(110)-oriented NbSi4Ti surface (F222), 8.3 Å film by PBEsol => surface energy 2.66 J/m2
(100)-oriented As2Ni7Te surface (I4/mmm), 3.8 Å film by PBEsol => surface energy 1.33 J/m2
(11-20)-oriented FeMn surface (P-6m2), 8.5 Å film by r²SCAN (remark: doubtful: it includes the strain energy of another functional's geometry) => surface energy 2.41 J/m2
(010)-oriented potassium hexafluoroarsenate surface (C2/m), 11.5 Å film by r2SCAN+D4 => surface energy 0.14 J/m2